DFT results

formula, space group, system, method, result
Sn3Si3CGe5, "Cm, No. 8", "P-for-Ge substitution (site 1 of 5), substituted fraction x = 1/15", PET-OMat-S (machine-learned potential), energy of substitution -0.35 eV
Ag3MnS4, "I-42m, No. 121", "(1 0 0) face, d_slab = 5.6 Å", PBEsol+DMFT, largest local d moment surviving at long times in the paramagnet 2.153 μ_B; largest instantaneous d-electron local moment 2.693 μ_B
ReAl12, Im-3, "(001) surface, 11.2 Å film", HSE12s, electronic density of states near the Fermi level (within about 0.2 eV) 0.297 states/eV per atom
CuKRbAs, "P21/m, No. 11", "Cs-for-Rb substitution, substituted fraction x = 1/8", r2SCAN, theoretical maximum bandgap in the neighbourhood of the Fermi energy 1.297 eV; theoretical energy gap between occupied and unoccupied states 1.297 eV
NiCo2, -, "(001) thin film, thickness ≈ 10 Å, indexed as {100} in the underlying cubic cell", PBEsol+DMFT, theoretical bandgap 0.00 eV
ordered Sr0.5Ca0.5AuGa, "P-3m1, No. 164", -, PBEsol, electronic density of states near the Fermi level (within about 0.2 eV) 0.538 states/eV per atom
B2 CoAl, Pm-3m, "Sc substituting for Al, 1 in 16", SOGGA11, electronic density of states near the Fermi level (within about 0.4 eV) 0.559 states/eV per atom
CuNiSrSi, "R3m, No. 160", -, PBEsol, E_f -0.42 eV/atom